When the point defect Mg_Ga in calcium selenogallate (space group Fddd) (Wyck. 32h, x/a = 0.08, y/b = 0.3, z/c = 0.25) is calculated with r2SCAN with HSE06 band edges (remark: further charges may be stable), the emission width at 300 K (electron capture at charge 0) is 0.40 eV.
We ran r2SCAN+rVV10 with HSE06 band edges on the point defect K_Au in K₃Au₃Sb₂ (space group R3̄m) (Δμ at the growth limit of lowest defect ΔHf) and found that its formation energy with Fermi level in mid gap is 1.39 eV.
When In₂Cr₃O₈ (space group C2/m) is calculated with r²SCAN, the nearest neighbours (Cr–O) is 1.90 Å and the nearest neighbours (In–O) is 2.12 Å.
When the (011̄1) face of cesium hexafluorohafnate (space group P3̄m1) (2 F termination above F) is calculated with r²SCAN, the surface energy is 0.2 J/m2.
When the (111) face of Ti₆Ga₂O (space group Fm3̄m) (Ti₃Ga termination above Ti₃Ga, from the bulk band edges) is calculated with r²SCAN, the electron affinity is 4.3 eV.
We ran r2SCAN+rVV10 with HSE06 band edges on the point defect V_Ga in Bi₃GaS₆ (space group Cmc2₁) (Δμ at the growth limit of lowest defect ΔHf) (remark: further charges may be stable) and found that its formation energy with Fermi level at valence band top (charge -3) is 4.86 eV.
We ran r²SCAN on the (101) face of CuScZrS₄ (space group Imma) (a half-occupied layer of Zr termination above Cu) and found that its outer atoms move out from slab middle (Zr) is -0.44 Å.
When the (111) surface of Cu2Ti3O8 (space group C2/m) (ending in O over CuTiO2, from the bulk band edges) is calculated with HSE06, the electron affinity is 4.5 eV.
When the (112̄0) face of sodium peroxide (space group P6̄2m) (2 Na termination above Na and 6 O, from the bulk band edges) is calculated with HSE06, the electron affinity is -0.5 eV.
We ran r2SCAN+rVV10 with HSE06 band edges on a Co dopant on a Dy site in DyKS2 (space group R-3m) (remark: further charges may be stable) and found that its unpaired electrons outside 4f shells (charge +3) is 5, its unpaired electrons outside 4f shells (charge +1) is 1, its unpaired electrons outside 4f shells (charge -1) is 3 and its unpaired electrons outside 4f shells (charge -2) is 2.
We ran HSE06 on the (001) face of CaMoO₃ (space group P2₁/c) (2 O termination above Ca, from the bulk band edges) and found that its electron affinity is 3.3 eV.
When the point defect V_Se (q = 0) in α-arsenic triselenide (Wyckoff position 4e at (0.13, 0.62, 0.6), Se-rich limit) is calculated with r2SCAN+rVV10, the defect formation energy is 1.0 eV.